Computed values

Compound & Space group & System & Theory & Net magnetic moment [μB/atom] \\
\hline
MoZrO4 & No. 65 & (100)-oriented surface, 10.0 Å thin film & DFT (r2SCAN) & 0.33 \\
Zn5Pd6Fe & No. 12 & (100)-oriented surface, 19.6 Å thin film & DFT (PBEsol) & 0.29 \\
CuNi5 & No. 187 & (11-20)-oriented surface, 4.9 Å thin film & DFT (PBEsol) & 0.54 \\
SmCoSb2 & P4/nmm & (100) surface, 6.4 Å film & DFT (PBEsol) & 1.37 \\